Simulation summary

With DFT (r2SCAN), we obtain for W on Hf's site next to interstitial H in monoclinic HfO2 (P21/c) (remark: some electrons of W_Hf–H_i(-2) may be the host's own) a transition level above valence band (-1/-2) of 4.19 eV.
With hybrid DFT (HSE06), we obtain for interstitial H in Lu3ScO6 (R-3) a transition level above valence band (+1/-1) of 3.68 eV and a transition level below conduction band (+1/-1) of 2.27 eV.